HSE06 hybrid DFT predicts that the N_O defect in amorphous In₂O₃ (at an O site originally bonded to In at 2.09 Å, In at 2.14 Å, In at 2.21 Å, In at 2.27 Å) (remark: a learned potential made the glass; not checked against measurements, and a related check on crystals missed; a single hole may be bound too weakly; one site in one model) has a (+/0) charge transition level below the CBM of -0.08 eV, a (0/−) charge transition level below the CBM of 0.71 eV, a (+/0) charge transition level above the VBM of 2.12 eV and a (0/−) charge transition level above the VBM of 1.34 eV.